compound, system, theory, remark, result
"bare tetragonal SrTiO3(001), TiO2-ended", "ordered monolayer of the carboxylic acid C7H6O2 (R-COOH → RCOO* + H*, R = phenyl, H* on a surface anion), 2.2 × 10¹⁴ molecules/cm², 2 per cell", optB88-vdW on rev-vdW-DF2 geometries, this kind of calculation missed its lab check; such changes were mostly too negative, "surface-dipole contribution to the work function change on coating (vacuum-level step, no band bending) -1.18 eV"
clean GaN(10-10) surface, "ordered monolayer of the carboxylic acid C12H24O3 (R-COOH → RCOO* + H*, R = 11-hydroxyundecyl, H* on a surface anion), 2.43 × 10¹⁴ molecules/cm², 2 per cell", rev-vdW-DF2, this kind of calculation missed its lab check; such changes were mostly too negative, "surface-dipole contribution to the work function change on coating (vacuum-level step, no band bending) -1.40 eV"
clean Rh(111), "ordered monolayer of the sulfonic acid C6H6O3S (R-SO3H → RSO3* + ½ H2, R = phenyl), 4.6 × 10¹⁴ molecules/cm², 2 per cell", optB88-vdW on rev-vdW-DF2 geometries, this kind of calculation missed its lab check; such changes were mostly too negative; noisy by about 0.05 eV, ΔΦ -2.75 eV
"hexagonal La2O3, clean (0001) surface", "ordered monolayer of the phosphonic acid C6H7O3P (R-PO(OH)2 → RPO3H* + H*, R = phenyl, H* on a surface anion), 3.74 × 10¹⁴ molecules/cm², 2 per cell", optB88-vdW on rev-vdW-DF2 geometries, "this kind of calculation missed its lab check; such changes were mostly too negative; protons moved, so the layer isn't quite the equation's product; includes a rearrangement of the surface", "surface-dipole contribution to the work function change on coating (vacuum-level step, no band bending) -0.24 eV"
surface-hydroxylated alpha-Al2O3(0001) with bridged OH groups at an areal density of 15.3 nm⁻², "ordered monolayer of the aminosilane C15H35NOSi (O-H* + R-SiMe2(NMe2) → O-SiMe2R* + HNMe2, R = 11-hydroxyundecyl), 3.41 × 10¹⁴ molecules/cm², 2 per cell", optB88-vdW on rev-vdW-DF2 geometries, this kind of calculation missed its lab check; such changes were mostly too negative, "surface-dipole contribution to the work function change on coating (vacuum-level step, no band bending) 0.10 eV"
"hydroxylated rutile SnO2(110), with 4.7 terminal OH and 4.7 bridging OH per nm²", "ordered monolayer of the silanetriol C6H8O3Si (O-H* + R-Si(OH)3 → O-Si(OH)2R* + H2O, R = phenyl), 4.66 molecules per nm², 2 per cell", optB88-vdW on rev-vdW-DF2 geometries, "this kind of calculation missed its lab check; sensitive to the slab's thickness; such changes were mostly too negative; the silanes aren't cross-linked; includes a rearrangement of the surface; may be far off, as the layer closes the slab's gap", "surface-dipole contribution to the work function change on coating (vacuum-level step, no band bending) -0.65 eV"
clean NiAl(110) surface, "ordered monolayer of the alkyne C20H38 (R-C≡CH → RCC* + ½ H2, R = octadecyl), 4.33 × 10¹⁴ molecules/cm², 1 per cell", optB88-vdW on rev-vdW-DF2 geometries, this kind of calculation missed its lab check; such changes were mostly too negative; noisy by about 0.05 eV, ΔΦ -1.32 eV
bare TiN(100), "ordered monolayer of the phosphonic acid C12H24F3O3P (R-PO(OH)2 → RPO3H* + ½ H2, R = 12,12,12-trifluorododecyl), 4.48 molecules per nm², 2 per cell", BEEF-vdW on rev-vdW-DF2 geometries, this kind of calculation missed its lab check; such changes were mostly too negative, ΔΦ 2.44 eV